First-principles data

Formula & Space group & Theory & Rigidity modulus [GPa] & Elastic modulus [GPa] & Lateral contraction ratio ν & Mass density [g/cm³] & Bulk modulus [GPa] & Universal anisotropy factor AU \\
\hline
zirconium zinc sulfide Zr₄Zn₂S & #12 & r²SCAN & 48.5 & 128 & 0.32 & 6.45 & 115 & 2.1 \\
Sc-Ru-In compound Sc₂Ru₃In & #65 & r²SCAN & 69.4 & 182 & 0.31 & 8.62 & 162 & 0.03 \\
ScNb2Pd9 & I4/mmm & r²SCAN & 79.2 & 209 & 0.32 & 10.6 & 190 & 0.67 \\
titanium tantalum sulfide TiTa₄S₈ & #194 & r²SCAN & 66.1 & 156 & 0.18 & 7.17 & 77.0 & 0.39 \\